Calculated properties

When Ge at the Σ9 (221)[1-10] symmetric tilt grain boundary in bcc Mo (one solute atom per 0.89 nm²) is calculated with PBEsol (remark: the same calculation in r2SCAN missed its lab check), the segregation energy at the preferred site with respect to the substitutional position in bulk Mo (negative = exothermic) is -1.08 eV.